compound & symmetry & functional & result \\
\hline
Mg6ZrBi & Amm2 & DFT-r2SCAN & Zr 4d electron count per atom (filled states) 3.9; centre of gravity of the occupied Zr 4d states with respect to the Fermi energy -1.38 eV; Bi 6s electron count per atom (filled states) 1.8; centre of gravity of the occupied Bi 6s states with respect to the Fermi energy -11.78 eV; Bi 6p electron count per atom (filled states) 4.4; centre of gravity of the occupied Bi 6p states with respect to the Fermi energy -3.51 eV \\
Ca3SbP & C2/m & r2SCAN+rVV10 shifted to the HSE06 gap & calculated absorption onset relative to the band gap 0.60 eV; E_onset (direct absorption, α = 10/μm) 2.34 eV; α at 589 nm (direct transitions only) 1.7 per μm; photovoltaic efficiency limit of a 0.5 μm film from direct optical transitions 19.2 % \\
C12H9NO3 & P-1 & r2SCAN + SOC & spin splitting ΔE_VB 0.00 meV; valence-band spin-splitting constant 0.00 eV Å; spin-splitting energy ΔE (CB) 0.00 meV; k-linear conduction-band spin-splitting coefficient 0.00 eV Å \\
Ag3GeO4 & P-43n & DFT-r2SCAN & wavelength of the dip in R(λ) 570 nm; minimum reflectance of the dip 12 % \\
SmCo12B6 & R-3m & DFT-r2SCAN & Sm 5d electron count per atom (filled states) 2.1; centre of gravity of the occupied Sm 5d states with respect to the Fermi energy -2.98 eV; Co 3d electron count per atom (filled states) 7.8; centre of gravity of the occupied Co 3d states with respect to the Fermi energy -2.31 eV; B 2p electron count per atom (filled states) 2.7; centre of gravity of the occupied B 2p states with respect to the Fermi energy -4.38 eV \\
Sc5Ni6Al & Immm & DFT-r2SCAN & hyperbolic bandwidth 0.00 eV; interband ε_2 averaged over 800–2500 nm 22 \\
Pd2AuF8 & C2/m & DFT-r2SCAN & Pd–F nearest-neighbor distance 1.89 Å; Au–F nearest-neighbor distance 2.10 Å \\
La2Nb2Ge2N & I4/mmm & DFT-r2SCAN & single-crystal elastic constant C11 224 GPa; single-crystal elastic constant C12 91.1 GPa; single-crystal elastic constant C13 46.2 GPa; single-crystal elastic constant C33 149 GPa; single-crystal elastic constant C44 45.6 GPa; single-crystal elastic constant C66 70.8 GPa \\
C12H11Br4NO2 & P2_1 & r2SCAN + SOC & spin splitting ΔE_VB 25 meV; spin-splitting energy ΔE (CB) 2 meV \\
Y2AuB2 & Cmmm & DFT-r2SCAN & d_NN(B–B) 1.70 Å; Y–B nearest-neighbor distance 2.65 Å; Y–Au nearest-neighbor distance 3.12 Å \\
CaSi & Pnma & DFT-r2SCAN & interband imaginary permittivity ε″ at 3 eV 11; interband imaginary permittivity ε″ at 5 eV 6.8 \\
Fe6GaSi & P4/mmm & DFT-r2SCAN & ρ × λ (worst axis) 15.9 ×10⁻¹⁶ Ω m²; spin polarization of the current 73 % \\